Relaxed structures from a DFT study of these cases:
- a 2-atom Mg cluster on α-cristobalite SiO2(101) with 4.9 single silanols per nm²
- a single Mg adatom on α-cristobalite SiO2(101) with 4.9 single silanols per nm²
- a 3-atom Mg cluster on α-cristobalite SiO2(101) with 4.9 single silanols per nm²
- a 4-atom Mg cluster on α-cristobalite SiO2(101) with 4.9 single silanols per nm²
- a 5-atom Mg cluster on α-cristobalite SiO2(101) with 4.9 single silanols per nm²
- a 6-atom Mg cluster on α-cristobalite SiO2(101) with 4.9 single silanols per nm²

They can include metastable forms and reference structures, such as a clean host or a free molecule. Learned potentials proposed many of the starting structures, and made any amorphous part.

A slab (H16Mg2O64Si32), relaxed in PBEsol with the first 40 atoms held:
114
Lattice="12.8567 0 0 -2.0524 12.6918 0 0 0 26.8" pbc="T T F"
H 7.08 2.814 2
H 3.353 5.987 2
H -0.375 9.16 2
H 8.755 12.333 2
H 1.73 0.184 2.474
H 10.859 3.357 2.474
H 7.132 6.53 2.474
H 3.405 9.703 2.474
O 5.86 1.102 3.332
O 2.133 4.275 3.332
O 11.262 7.448 3.332
O 7.535 10.621 3.332
Si 6.589 2.542 3.355
Si 2.862 5.715 3.355
Si -0.866 8.888 3.355
Si 8.264 12.061 3.355
Si 2.254 0.294 3.843
O 9.267 0.518 3.774
Si 11.383 3.467 3.843
O 5.539 3.691 3.774
Si 7.656 6.64 3.843
O 1.812 6.864 3.774
Si 3.929 9.813 3.843
O 10.941 10.037 3.774
O 0 2.816 3.898
O 9.129 5.989 3.898
O 5.402 9.162 3.898
O 1.675 12.335 3.898
Si 5.232 0.017 4.345
O 2.383 1.84 4.29
Si 1.505 3.19 4.345
O 11.512 5.013 4.29
Si 10.634 6.363 4.345
O 7.785 8.186 4.29
Si 6.907 9.536 4.345
O 4.058 11.359 4.29
O 7.806 2.578 4.414
O 4.078 5.75 4.414
O 0.351 8.923 4.414
O 9.48 12.096 4.414
Si 9.11 1.724 4.86
O 10.416 2.678 4.88
Si 5.379 4.888 4.865
O 6.684 5.848 4.878
Si 1.654 8.062 4.873
O 2.956 9.026 4.88
Si 10.779 11.238 4.873
O -0.766 12.19 4.881
O 5.266 0.635 5.842
O 1.542 3.823 5.833
O 10.671 7.009 5.826
O 6.881 10.161 5.844
O 8.919 1.191 6.38
O 5.185 4.289 6.36
O 1.485 7.502 6.39
O 10.559 10.718 6.399
Si 4.573 0.451 7.287
O 0.06 2.2 7.296
Si 0.865 3.615 7.283
O 9.114 5.433 7.264
Si 9.972 6.815 7.268
Si 6.234 9.982 7.319
O 1.68 11.748 7.311
O 5.403 8.591 7.389
O 8.995 8.074 7.547
O 3.581 1.698 7.563
O -0.148 4.847 7.563
O 5.261 11.241 7.651
Si 9.406 1.45 7.91
Si 5.663 4.528 7.898
Si 1.929 7.704 7.949
Si 11.02 10.903 7.952
O 10.855 0.787 8.178
O 7.135 3.901 8.16
O 5.798 6.107 8.216
O -0.361 10.268 8.164
O 9.558 3.018 8.297
O 3.398 7.099 8.253
O 2.022 9.287 8.321
O 2.016 3.643 8.428
Si 8.666 4.369 8.415
O 11.123 6.796 8.411
O 7.423 10.024 8.422
Si 1.182 10.66 8.41
O -1.698 12.462 8.389
O 5.706 0.462 8.45
Si 12.404 1.175 8.457
Si 4.961 7.469 8.494
Si 3.343 2.768 8.771
Si -0.41 5.918 8.763
Si 8.719 9.107 8.777
Si 5.033 12.378 8.791
O 8.331 0.715 8.878
O 4.62 3.762 8.883
O 0.863 6.918 8.891
O 9.998 10.101 8.928
O -0.139 1.819 9.929
O 8.988 4.997 9.893
O 1.506 11.253 9.926
O 5.404 7.93 9.997
H -0.392 2.753 10.076
O -0.691 5.088 10.147
H 8.707 5.919 10.065
O 8.395 8.255 10.134
H 1.303 12.198 10.097
O 3.097 1.935 10.159
H 7.426 8.198 10.314
O 4.775 11.73 10.287
H 11.219 5.093 10.395
H 2.169 1.957 10.466
H 4.762 8.494 10.532
H 5.552 11.339 10.734
Mg 3.127 10.339 11.313
Mg 2.107 12.398 13.628

A slab (H16Mg2O64Si32), relaxed in rev-vdW-DF2 with the first 40 atoms held:
114
Lattice="12.8567 0 0 -2.0524 12.6918 0 0 0 26.8" pbc="T T F"
H 7.08 2.814 2
H 3.353 5.987 2
H -0.375 9.16 2
H 8.755 12.333 2
H 1.73 0.184 2.474
H 10.859 3.357 2.474
H 7.132 6.53 2.474
H 3.405 9.703 2.474
O 5.86 1.102 3.332
O 2.133 4.275 3.332
O 11.262 7.448 3.332
O 7.535 10.621 3.332
Si 6.589 2.542 3.355
Si 2.862 5.715 3.355
Si -0.866 8.888 3.355
Si 8.264 12.061 3.355
Si 2.254 0.294 3.843
O 9.267 0.518 3.774
Si 11.383 3.467 3.843
O 5.539 3.691 3.774
Si 7.656 6.64 3.843
O 1.812 6.864 3.774
Si 3.929 9.813 3.843
O 10.941 10.037 3.774
O 0 2.816 3.898
O 9.129 5.989 3.898
O 5.402 9.162 3.898
O 1.675 12.335 3.898
Si 5.232 0.017 4.345
O 2.383 1.84 4.29
Si 1.505 3.19 4.345
O 11.512 5.013 4.29
Si 10.634 6.363 4.345
O 7.785 8.186 4.29
Si 6.907 9.536 4.345
O 4.058 11.359 4.29
O 7.806 2.578 4.414
O 4.078 5.75 4.414
O 0.351 8.923 4.414
O 9.48 12.096 4.414
Si 9.107 1.72 4.866
O 10.418 2.677 4.89
Si 5.377 4.886 4.87
O 6.686 5.847 4.889
Si 1.653 8.059 4.876
O 2.959 9.025 4.891
Si 10.778 11.235 4.876
O -0.765 12.19 4.891
O 5.274 0.65 5.84
O 1.543 3.831 5.835
O 10.669 7.013 5.831
O 6.893 10.17 5.845
O 8.903 1.158 6.376
O 5.164 4.276 6.36
O 1.468 7.478 6.385
O 10.548 10.687 6.393
Si 4.591 0.433 7.289
O 0.097 2.167 7.296
Si 0.878 3.6 7.292
O 9.166 5.381 7.269
Si 9.986 6.79 7.281
Si 6.251 9.957 7.321
O 1.728 11.707 7.289
O 5.46 8.536 7.366
O 3.571 1.657 7.588
O -0.156 4.812 7.599
O 8.976 8.022 7.59
O 5.242 11.187 7.669
Si 9.433 1.382 7.9
Si 5.691 4.482 7.891
Si 1.96 7.665 7.933
Si 11.06 10.856 7.933
O 10.891 0.704 8.107
O 7.166 3.825 8.086
O -0.32 10.199 8.092
O 5.856 6.059 8.236
O 3.431 7.029 8.179
O 9.602 2.952 8.297
O 2.086 9.249 8.313
Si 12.43 1.115 8.432
O 2.037 3.635 8.435
Si 8.691 4.297 8.395
O 11.144 6.791 8.425
O 7.442 10.013 8.429
Si 1.218 10.613 8.381
O -1.634 12.419 8.371
O 5.731 0.452 8.452
Si 4.987 7.416 8.467
Si 3.357 2.746 8.789
Si -0.391 5.909 8.788
Si 8.737 9.095 8.8
Si 5.041 12.337 8.809
O 8.37 0.644 8.885
O 4.655 3.721 8.89
O 0.899 6.894 8.896
O 10.04 10.065 8.925
O -0.17 1.743 9.926
O 8.95 4.907 9.897
O 1.486 11.211 9.907
O 5.354 7.912 9.981
H 12.4 2.661 10.094
H 8.625 5.806 10.092
H 1.253 12.147 10.082
O 3.117 1.926 10.189
O -0.648 5.105 10.195
O 8.441 8.289 10.194
O 4.773 11.691 10.307
H 7.487 8.235 10.416
H 2.209 1.972 10.541
H 11.283 5.129 10.5
H 4.679 8.422 10.519
H 5.551 11.321 10.766
Mg 3.065 10.292 11.442
Mg 1.722 12.493 13.631

A slab (H16Mg3O64Si32), relaxed in r2SCAN+rVV10 with the first 40 atoms held:
115
Lattice="12.8567 0 0 -2.0524 12.6918 0 0 0 26.8" pbc="T T F"
H 7.08 2.814 2
H 3.353 5.987 2
H -0.375 9.16 2
H 8.755 12.333 2
H 1.73 0.184 2.474
H 10.859 3.357 2.474
H 7.132 6.53 2.474
H 3.405 9.703 2.474
O 5.86 1.102 3.332
O 2.133 4.275 3.332
O 11.262 7.448 3.332
O 7.535 10.621 3.332
Si 6.589 2.542 3.355
Si 2.862 5.715 3.355
Si -0.866 8.888 3.355
Si 8.264 12.061 3.355
Si 2.254 0.294 3.843
O 9.267 0.518 3.774
Si 11.383 3.467 3.843
O 5.539 3.691 3.774
Si 7.656 6.64 3.843
O 1.812 6.864 3.774
Si 3.929 9.813 3.843
O 10.941 10.037 3.774
O 0 2.816 3.898
O 9.129 5.989 3.898
O 5.402 9.162 3.898
O 1.675 12.335 3.898
Si 5.232 0.017 4.345
O 2.383 1.84 4.29
Si 1.505 3.19 4.345
O 11.512 5.013 4.29
Si 10.634 6.363 4.345
O 7.785 8.186 4.29
Si 6.907 9.536 4.345
O 4.058 11.359 4.29
O 7.806 2.578 4.414
O 4.078 5.75 4.414
O 0.351 8.923 4.414
O 9.48 12.096 4.414
Si 9.1 1.718 4.85
Si 5.381 4.893 4.849
Si 1.651 8.061 4.85
O 10.408 2.668 4.867
O 6.679 5.852 4.864
O 2.949 9.024 4.866
Si 10.782 11.241 4.857
O -0.771 12.195 4.865
O 5.23 0.653 5.829
O 1.535 3.819 5.832
O 10.655 7.011 5.823
O 6.926 10.189 5.821
O 8.852 1.132 6.333
O 5.214 4.305 6.342
O 1.464 7.448 6.333
O 10.622 10.689 6.37
O 5.434 8.559 7.231
Si 4.587 0.478 7.292
O 0.084 2.177 7.269
Si 0.876 3.588 7.285
O 9.243 5.336 7.258
Si 10.003 6.765 7.277
Si 6.247 9.957 7.261
O 1.739 11.755 7.349
O 3.597 1.702 7.625
O -0.135 4.808 7.604
O 8.975 7.963 7.618
O 5.245 11.178 7.602
Si 9.396 1.327 7.845
Si 5.721 4.562 7.859
Si 1.956 7.673 7.859
Si 11.065 10.9 7.916
O 10.857 0.663 7.976
O 7.176 3.922 8.123
O 3.427 7.069 8.116
O 9.552 2.889 8.216
O 5.853 6.138 8.178
O 2.069 9.259 8.161
O -0.318 10.289 8.202
O -1.687 12.456 8.337
O 5.772 0.498 8.392
Si 12.356 1.135 8.365
O 2.029 3.618 8.421
Si 8.73 4.271 8.376
O 11.173 6.799 8.395
Si 4.97 7.477 8.353
O 7.405 9.949 8.391
Si 1.242 10.617 8.379
Si 5.024 12.304 8.746
O 8.372 0.57 8.85
Si 3.393 2.83 8.781
O 4.653 3.842 8.833
Si -0.367 5.927 8.755
O 0.906 6.928 8.836
Si 8.732 9.098 8.751
O 10.006 10.091 8.831
O 12.449 1.93 9.775
O 5.184 8.116 9.833
O 8.956 4.9 9.856
O 1.542 11.134 9.931
H 2.486 11.308 10.115
O 3.188 2.151 10.239
H 9.858 4.865 10.202
O -0.716 5.218 10.175
H 6.081 8.068 10.189
O 8.37 8.421 10.185
O 4.602 11.604 10.159
H -0.28 4.383 10.384
H 8.919 7.699 10.507
H 5.117 10.858 10.481
H 12.287 1.45 10.61
H 3.956 2.038 10.804
Mg 0.399 11.104 11.789
Mg 10.194 11.641 11.985
Mg 1.424 1.226 12.788

A slab (H16Mg3O64Si32), relaxed in r2SCAN+rVV10 with the first 40 atoms held:
115
Lattice="12.8567 0 0 -2.0524 12.6918 0 0 0 26.8" pbc="T T F"
H 7.08 2.814 2
H 3.353 5.987 2
H -0.375 9.16 2
H 8.755 12.333 2
H 1.73 0.184 2.474
H 10.859 3.357 2.474
H 7.132 6.53 2.474
H 3.405 9.703 2.474
O 5.86 1.102 3.332
O 2.133 4.275 3.332
O 11.262 7.448 3.332
O 7.535 10.621 3.332
Si 6.589 2.542 3.355
Si 2.862 5.715 3.355
Si -0.866 8.888 3.355
Si 8.264 12.061 3.355
Si 2.254 0.294 3.843
O 9.267 0.518 3.774
Si 11.383 3.467 3.843
O 5.539 3.691 3.774
Si 7.656 6.64 3.843
O 1.812 6.864 3.774
Si 3.929 9.813 3.843
O 10.941 10.037 3.774
O 0 2.816 3.898
O 9.129 5.989 3.898
O 5.402 9.162 3.898
O 1.675 12.335 3.898
Si 5.232 0.017 4.345
O 2.383 1.84 4.29
Si 1.505 3.19 4.345
O 11.512 5.013 4.29
Si 10.634 6.363 4.345
O 7.785 8.186 4.29
Si 6.907 9.536 4.345
O 4.058 11.359 4.29
O 7.806 2.578 4.414
O 4.078 5.75 4.414
O 0.351 8.923 4.414
O 9.48 12.096 4.414
Si 5.374 4.89 4.85
Si 1.654 8.066 4.85
Si 9.103 1.718 4.852
O 10.407 2.674 4.866
O 6.681 5.842 4.867
O 2.954 9.024 4.865
Si 10.78 11.239 4.856
O -0.773 12.194 4.864
O 5.263 0.663 5.822
O 1.548 3.836 5.82
O 10.631 6.969 5.85
O 6.927 10.19 5.815
O 8.901 1.14 6.347
O 5.139 4.304 6.335
O 1.483 7.491 6.35
O 10.6 10.682 6.364
O 0.096 2.146 7.207
O 5.55 8.473 7.242
O 1.778 11.672 7.231
Si 4.605 0.402 7.266
Si 0.882 3.56 7.255
O 9.199 5.341 7.332
Si 10.008 6.744 7.326
Si 6.286 9.915 7.266
O 3.576 1.595 7.614
O -0.152 4.758 7.59
O 5.236 11.093 7.619
O 9.031 7.969 7.708
Si 9.395 1.324 7.878
Si 5.661 4.476 7.857
Si 2 7.701 7.872
Si -1.759 10.89 7.895
O 7.12 3.805 8.012
O 10.878 0.721 8.077
O 3.468 7.085 8.106
O -0.288 10.266 8.119
O 5.827 6.034 8.248
O 9.504 2.882 8.293
O 2.096 9.262 8.263
O -1.636 12.454 8.288
O 5.769 0.419 8.39
Si 12.411 1.125 8.351
O 2.032 3.584 8.388
Si 8.633 4.243 8.378
O 11.207 6.722 8.422
Si 5.022 7.428 8.373
O 7.463 9.973 8.365
Si 1.259 10.637 8.372
Si -0.299 5.899 8.722
O 8.366 0.518 8.831
Si 3.349 2.72 8.76
O 4.624 3.713 8.838
O 0.953 6.903 8.817
Si 8.774 9.137 8.811
Si 5.026 12.232 8.753
O 10.059 10.12 8.864
O -0.296 1.867 9.798
O 8.786 4.937 9.835
O 5.242 8.091 9.84
O 1.474 11.323 9.835
H 0.58 1.832 10.206
O 2.996 2.014 10.181
H -0.672 4.214 10.162
O -0.373 5.138 10.191
H 6.134 8.04 10.21
H 2.363 11.244 10.207
O 4.664 11.548 10.184
O 8.358 8.546 10.257
H 3.371 1.145 10.359
H 5.131 10.744 10.434
H 8.559 4.454 10.633
H 9.025 8.28 10.917
Mg -1.017 8.778 11.94
Mg 0.098 5.865 12.207
Mg 10.003 6.445 13.042

A slab (H16Mg3O64Si32), relaxed in r2SCAN+rVV10 with the first 40 atoms held:
115
Lattice="12.8567 0 0 -2.0524 12.6918 0 0 0 26.8" pbc="T T F"
H 7.08 2.814 2
H 3.353 5.987 2
H -0.375 9.16 2
H 8.755 12.333 2
H 1.73 0.184 2.474
H 10.859 3.357 2.474
H 7.132 6.53 2.474
H 3.405 9.703 2.474
O 5.86 1.102 3.332
O 2.133 4.275 3.332
O 11.262 7.448 3.332
O 7.535 10.621 3.332
Si 6.589 2.542 3.355
Si 2.862 5.715 3.355
Si -0.866 8.888 3.355
Si 8.264 12.061 3.355
Si 2.254 0.294 3.843
O 9.267 0.518 3.774
Si 11.383 3.467 3.843
O 5.539 3.691 3.774
Si 7.656 6.64 3.843
O 1.812 6.864 3.774
Si 3.929 9.813 3.843
O 10.941 10.037 3.774
O 0 2.816 3.898
O 9.129 5.989 3.898
O 5.402 9.162 3.898
O 1.675 12.335 3.898
Si 5.232 0.017 4.345
O 2.383 1.84 4.29
Si 1.505 3.19 4.345
O 11.512 5.013 4.29
Si 10.634 6.363 4.345
O 7.785 8.186 4.29
Si 6.907 9.536 4.345
O 4.058 11.359 4.29
O 7.806 2.578 4.414
O 4.078 5.75 4.414
O 0.351 8.923 4.414
O 9.48 12.096 4.414
Si 1.653 8.066 4.848
Si 9.105 1.72 4.853
O 10.41 2.673 4.866
Si 5.374 4.891 4.851
O 6.68 5.843 4.865
O 2.952 9.024 4.863
Si 10.78 11.236 4.853
O -0.777 12.196 4.865
O 5.248 0.672 5.818
O 1.504 3.837 5.823
O 10.669 6.989 5.831
O 6.928 10.178 5.826
O 5.143 4.31 6.339
O 1.482 7.479 6.342
O 10.599 10.653 6.35
O 8.926 1.151 6.357
O 1.723 11.726 7.237
Si 4.577 0.439 7.262
O 0.078 2.206 7.293
Si 0.861 3.63 7.282
O 9.198 5.366 7.273
Si 10.012 6.765 7.286
O 5.51 8.514 7.265
Si 6.279 9.938 7.281
O 3.573 1.655 7.604
O -0.153 4.834 7.627
O 9.009 7.991 7.597
O 5.262 11.148 7.616
Si 9.386 1.368 7.894
Si 5.672 4.507 7.857
Si 1.985 7.729 7.862
Si 11.087 10.859 7.882
O 7.138 3.855 8.005
O 3.443 7.092 8.116
O -0.296 10.257 8.125
O 10.862 0.756 8.158
O 5.82 6.071 8.225
O 2.114 9.302 8.188
O -1.658 12.439 8.223
O 9.51 2.93 8.282
O 5.748 0.446 8.377
Si 12.415 1.109 8.358
O 2.044 3.655 8.379
Si 8.65 4.301 8.366
O 11.172 6.783 8.414
Si 4.993 7.45 8.382
O 7.452 9.97 8.396
Si 1.25 10.653 8.363
O 8.342 0.573 8.84
Si 3.348 2.778 8.751
O 4.639 3.744 8.845
Si -0.331 5.968 8.774
O 0.914 6.999 8.827
Si 8.766 9.096 8.758
O 10.037 10.098 8.846
Si 5.008 12.274 8.754
O 8.809 5.036 9.805
O 1.467 11.29 9.842
O -0.222 1.732 9.881
O 5.199 8.079 9.865
H 0.71 1.853 10.142
O 2.935 2.086 10.167
O -0.465 5.204 10.2
H 6.099 8.064 10.216
O 8.427 8.357 10.167
H 2.369 11.259 10.19
O 4.615 11.599 10.177
H 8.806 7.483 10.314
H 3.452 1.341 10.49
H 8.905 4.447 10.578
H 5.199 10.947 10.579
H -0.153 5.651 10.99
Mg 11.203 2.278 11.447
Mg 7.95 1.997 11.96
Mg 7.761 12.307 12.529

A slab (H16Mg3O64Si32), relaxed in r2SCAN+rVV10 with the first 40 atoms held:
115
Lattice="12.8567 0 0 -2.0524 12.6918 0 0 0 26.8" pbc="T T F"
H 7.08 2.814 2
H 3.353 5.987 2
H -0.375 9.16 2
H 8.755 12.333 2
H 1.73 0.184 2.474
H 10.859 3.357 2.474
H 7.132 6.53 2.474
H 3.405 9.703 2.474
O 5.86 1.102 3.332
O 2.133 4.275 3.332
O 11.262 7.448 3.332
O 7.535 10.621 3.332
Si 6.589 2.542 3.355
Si 2.862 5.715 3.355
Si -0.866 8.888 3.355
Si 8.264 12.061 3.355
Si 2.254 0.294 3.843
O 9.267 0.518 3.774
Si 11.383 3.467 3.843
O 5.539 3.691 3.774
Si 7.656 6.64 3.843
O 1.812 6.864 3.774
Si 3.929 9.813 3.843
O 10.941 10.037 3.774
O 0 2.816 3.898
O 9.129 5.989 3.898
O 5.402 9.162 3.898
O 1.675 12.335 3.898
Si 5.232 0.017 4.345
O 2.383 1.84 4.29
Si 1.505 3.19 4.345
O 11.512 5.013 4.29
Si 10.634 6.363 4.345
O 7.785 8.186 4.29
Si 6.907 9.536 4.345
O 4.058 11.359 4.29
O 7.806 2.578 4.414
O 4.078 5.75 4.414
O 0.351 8.923 4.414
O 9.48 12.096 4.414
Si 1.653 8.066 4.849
Si 9.106 1.72 4.855
O 10.41 2.674 4.867
Si 5.373 4.89 4.852
O 6.68 5.843 4.867
O 2.953 9.025 4.864
Si 10.78 11.236 4.853
O -0.777 12.196 4.866
O 5.259 0.668 5.82
O 1.508 3.835 5.824
O 10.665 6.987 5.834
O 6.929 10.179 5.825
O 5.132 4.308 6.338
O 1.482 7.482 6.344
O 8.925 1.153 6.359
O 10.594 10.654 6.35
O 1.726 11.715 7.226
Si 4.582 0.428 7.26
O 0.08 2.196 7.295
Si 0.865 3.618 7.281
O 9.196 5.348 7.262
Si 10.006 6.75 7.287
O 5.518 8.499 7.26
Si 6.28 9.928 7.278
O 3.572 1.64 7.598
O -0.152 4.821 7.628
O 9.002 7.973 7.615
O 5.253 11.127 7.623
Si 9.382 1.363 7.899
Si 5.666 4.494 7.856
Si 1.985 7.728 7.864
Si 11.084 10.858 7.882
O 7.132 3.84 7.992
O 3.442 7.091 8.122
O -0.299 10.254 8.124
O 10.86 0.752 8.16
O 5.815 6.055 8.237
O 2.115 9.3 8.203
O -1.66 12.435 8.239
O 9.508 2.923 8.301
O 5.74 0.427 8.39
Si 12.411 1.107 8.366
O 2.045 3.644 8.382
Si 8.641 4.291 8.362
O 11.167 6.765 8.418
Si 4.995 7.44 8.38
O 7.449 9.962 8.397
Si 1.247 10.651 8.358
Si 3.347 2.761 8.747
O 8.337 0.566 8.839
O 4.641 3.725 8.848
Si -0.328 5.962 8.766
O 0.912 6.998 8.826
Si 8.765 9.092 8.764
O 10.039 10.091 8.847
Si 5.011 12.263 8.755
O 8.76 5.03 9.798
O 1.466 11.309 9.831
O -0.219 1.738 9.886
O 5.214 8.085 9.856
H 0.716 1.824 10.157
O 2.933 2.049 10.153
O -0.447 5.188 10.19
H 6.11 8.031 10.214
O 8.41 8.385 10.183
H 2.363 11.257 10.186
O 4.646 11.577 10.184
H 3.392 1.245 10.419
H 8.836 7.548 10.403
H 5.145 10.805 10.466
H 9.076 4.525 10.573
H -0.192 5.655 10.992
Mg 11.368 2.658 11.409
Mg 10.186 5.138 13.168
Mg 0.086 3.913 13.813

A slab (H16Mg3O64Si32), relaxed in r2SCAN+rVV10 with the first 40 atoms held:
115
Lattice="12.8567 0 0 -2.0524 12.6918 0 0 0 26.8" pbc="T T F"
H 7.08 2.814 2
H 3.353 5.987 2
H -0.375 9.16 2
H 8.755 12.333 2
H 1.73 0.184 2.474
H 10.859 3.357 2.474
H 7.132 6.53 2.474
H 3.405 9.703 2.474
O 5.86 1.102 3.332
O 2.133 4.275 3.332
O 11.262 7.448 3.332
O 7.535 10.621 3.332
Si 6.589 2.542 3.355
Si 2.862 5.715 3.355
Si -0.866 8.888 3.355
Si 8.264 12.061 3.355
Si 2.254 0.294 3.843
O 9.267 0.518 3.774
Si 11.383 3.467 3.843
O 5.539 3.691 3.774
Si 7.656 6.64 3.843
O 1.812 6.864 3.774
Si 3.929 9.813 3.843
O 10.941 10.037 3.774
O 0 2.816 3.898
O 9.129 5.989 3.898
O 5.402 9.162 3.898
O 1.675 12.335 3.898
Si 5.232 0.017 4.345
O 2.383 1.84 4.29
Si 1.505 3.19 4.345
O 11.512 5.013 4.29
Si 10.634 6.363 4.345
O 7.785 8.186 4.29
Si 6.907 9.536 4.345
O 4.058 11.359 4.29
O 7.806 2.578 4.414
O 4.078 5.75 4.414
O 0.351 8.923 4.414
O 9.48 12.096 4.414
Si 5.379 4.894 4.849
Si 9.101 1.717 4.85
O 10.408 2.668 4.865
O 6.681 5.848 4.865
Si 1.649 8.067 4.851
O 2.954 9.018 4.864
Si 10.78 11.239 4.85
O -0.775 12.196 4.863
O 5.28 0.667 5.819
O 1.524 3.797 5.844
O 10.638 6.995 5.83
O 6.951 10.167 5.826
O 8.869 1.127 6.334
O 5.189 4.323 6.348
O 10.599 10.663 6.346
O 1.437 7.509 6.351
O 1.826 11.628 7.194
Si 4.64 0.361 7.258
O 0.07 2.166 7.303
Si 0.886 3.561 7.307
O 9.278 5.302 7.299
Si 10.021 6.742 7.3
O 5.542 8.484 7.256
Si 6.323 9.902 7.284
O 3.584 1.536 7.618
O 5.285 11.093 7.62
O -0.086 4.787 7.677
O 8.99 7.927 7.671
Si 9.396 1.295 7.855
Si 5.712 4.513 7.868
Si 1.976 7.686 7.868
Si -1.75 10.858 7.871
O 10.861 0.631 7.999
O 3.444 7.034 8.008
O 7.176 3.878 8.069
O -0.267 10.255 8.068
O 9.546 2.852 8.249
O 5.808 6.063 8.299
O 2.113 9.243 8.287
Si 1.274 10.62 8.343
O -1.644 12.421 8.273
O 5.792 0.392 8.388
Si 12.372 1.073 8.357
O 2.073 3.52 8.415
Si 8.719 4.234 8.387
O 11.216 6.778 8.385
Si 4.969 7.446 8.357
O 7.485 9.923 8.402
Si 3.42 2.697 8.72
O 8.374 0.521 8.843
O 4.666 3.708 8.815
Si -0.331 5.936 8.797
Si 8.812 9.08 8.807
O 10.085 10.075 8.834
Si 5.052 12.213 8.765
O 0.957 6.913 8.854
O 12.514 1.773 9.818
O 5.157 8.199 9.787
O 1.451 11.368 9.787
O 8.832 4.841 9.886
H 3.176 1.001 10.176
O 3.316 1.962 10.207
H 9.712 5.012 10.243
O -0.69 5.299 10.243
H 2.332 11.306 10.181
O 4.699 11.5 10.183
O 8.693 8.473 10.296
H 5.076 10.626 10.34
H 7.963 7.876 10.489
H 12.25 1.277 10.594
H 4.93 7.674 10.584
H -0.044 4.728 10.674
Mg 2.898 5.991 11.869
Mg 3.605 2.96 12.093
Mg 5.902 5.094 12.092

A slab (H16Mg3O64Si32), relaxed in r2SCAN+rVV10 with the first 40 atoms held:
115
Lattice="12.8567 0 0 -2.0524 12.6918 0 0 0 26.8" pbc="T T F"
H 7.08 2.814 2
H 3.353 5.987 2
H -0.375 9.16 2
H 8.755 12.333 2
H 1.73 0.184 2.474
H 10.859 3.357 2.474
H 7.132 6.53 2.474
H 3.405 9.703 2.474
O 5.86 1.102 3.332
O 2.133 4.275 3.332
O 11.262 7.448 3.332
O 7.535 10.621 3.332
Si 6.589 2.542 3.355
Si 2.862 5.715 3.355
Si -0.866 8.888 3.355
Si 8.264 12.061 3.355
Si 2.254 0.294 3.843
O 9.267 0.518 3.774
Si 11.383 3.467 3.843
O 5.539 3.691 3.774
Si 7.656 6.64 3.843
O 1.812 6.864 3.774
Si 3.929 9.813 3.843
O 10.941 10.037 3.774
O 0 2.816 3.898
O 9.129 5.989 3.898
O 5.402 9.162 3.898
O 1.675 12.335 3.898
Si 5.232 0.017 4.345
O 2.383 1.84 4.29
Si 1.505 3.19 4.345
O 11.512 5.013 4.29
Si 10.634 6.363 4.345
O 7.785 8.186 4.29
Si 6.907 9.536 4.345
O 4.058 11.359 4.29
O 7.806 2.578 4.414
O 4.078 5.75 4.414
O 0.351 8.923 4.414
O 9.48 12.096 4.414
Si 5.378 4.892 4.848
Si 9.101 1.717 4.852
O 10.408 2.67 4.866
O 6.68 5.848 4.865
Si 1.652 8.063 4.852
O 2.95 9.024 4.866
Si 10.781 11.24 4.851
O -0.772 12.194 4.866
O 5.24 0.673 5.819
O 1.545 3.819 5.83
O 10.638 6.996 5.832
O 6.934 10.191 5.817
O 8.874 1.127 6.338
O 5.183 4.303 6.336
O 1.472 7.479 6.349
O 10.615 10.672 6.358
O 5.494 8.526 7.236
Si 4.606 0.448 7.278
O 0.071 2.2 7.27
Si 0.894 3.594 7.286
O 9.271 5.335 7.335
Si 10.02 6.767 7.307
Si 6.283 9.938 7.267
O 1.782 11.709 7.275
O 3.579 1.634 7.644
O -0.104 4.82 7.61
O 5.258 11.138 7.615
O 8.995 7.969 7.653
Si 5.718 4.527 7.848
Si 9.409 1.318 7.856
Si 1.982 7.68 7.875
Si 11.085 10.9 7.889
O 10.879 0.668 8.002
O 7.171 3.865 8.046
O 3.457 7.075 8.103
O 9.554 2.877 8.235
O 5.864 6.096 8.195
O 2.096 9.26 8.223
O -0.296 10.285 8.161
Si 1.262 10.622 8.346
O -1.643 12.462 8.278
O 5.789 0.465 8.375
Si 12.387 1.13 8.358
O 2.056 3.598 8.413
Si 8.702 4.244 8.398
O 11.22 6.821 8.392
Si 5.006 7.452 8.354
O 7.452 9.956 8.38
Si 5.037 12.275 8.747
O 8.386 0.54 8.846
Si 3.405 2.781 8.777
O 4.657 3.801 8.829
Si -0.336 5.934 8.765
Si 8.775 9.109 8.783
O 10.045 10.12 8.847
O 0.944 6.925 8.854
O 12.539 1.863 9.801
O 5.22 8.091 9.835
O 8.774 4.81 9.909
O 1.498 11.256 9.867
H 2.435 11.39 10.108
O 3.265 2.025 10.209
O -0.662 5.212 10.182
H 6.099 7.984 10.22
O 8.5 8.391 10.208
O 4.61 11.583 10.162
H -0.369 4.3 10.296
H 9.627 5.08 10.266
H 5.092 10.801 10.453
H -0.205 1.281 10.574
H 3.544 2.499 10.995
H 8.884 8.795 11.01
Mg 0.071 11.688 11.418
Mg 9.769 11.499 11.976
Mg -1.319 9.003 12.326
